ωB97X-D3(BJ) gives gaseous SeMe(SiH3)⁻ (doublet, in loosely held pieces, anion of: methyl(silyl)selenium) a Se-C distance of 3.479 Å and a Se-Si distance of 2.184 Å. PBE0-D3(BJ) predicts that gaseous SeEt2 has a Se-C distance (centre to ligand) of 1.952 Å, an intrinsic atomic orbital charge on the central Se of 0.11 e and a Bader charge on the central Se of 0.14 e. PBE0-D3(BJ) predicts that gaseous SeMe(hmds) (hmds: bis(trimethylsilyl)amido) has a Se-C distance (centre to ligand) of 1.939 Å, a Se-N distance (centre to ligand) of 1.864 Å, an intrinsic atomic orbital charge on the central Se of 0.31 e and a Bader charge on the central Se of 0.43 e. PBE0-D3(BJ) gives gaseous Se(vinyl)Cl a Se-C distance (centre to ligand) of 1.883 Å, a Se-Cl distance (centre to ligand) of 2.151 Å, an intrinsic atomic orbital charge on the central Se of 0.34 e and a Bader charge on the central Se of 0.49 e. ωB97X-D3(BJ) predicts that gaseous SeMe(SiH3)⁺ (doublet, cation of: methyl(silyl)selenium) has a Se-C distance of 1.927 Å, a Se-Si distance of 2.368 Å and a C-Se-Si angle of 98 degrees. PBE0-D3(BJ) predicts that gaseous Se(iBu)Cl has a Se-C distance (centre to ligand) of 1.943 Å, a Se-Cl distance (centre to ligand) of 2.166 Å, an intrinsic atomic orbital charge on the central Se of 0.26 e and a Bader charge on the central Se of 0.38 e. PBE0-D3(BJ) predicts that gaseous SeEtCl has a Se-C distance (centre to ligand) of 1.944 Å, a Se-Cl distance (centre to ligand) of 2.165 Å, an intrinsic atomic orbital charge on the central Se of 0.25 e and a Bader charge on the central Se of 0.38 e. ωB97X-D3(BJ) gives gaseous SeMe(NHMe)⁺ (doublet, cation of: methyl(methylamido)selenium) a Se-C distance (center to ligand) of 1.924 Å, a Se-N distance of 1.756 Å and a C-Se-N angle of 99 degrees.